NbAu₂ contact on AlGaAs₂ (110) by r²SCAN with HSE06 band edges (remark: this method failed its lab check) → electron barrier 1.03 eV, hole barrier 0.71 eV
Hf₂Sc₂O₇ on a 1L WS₂ substrate by r²SCAN (remark: a learned potential made the glass; this method failed its lab check) → insulator density 6.481 g/cm³, insulator's optical permittivity 4.061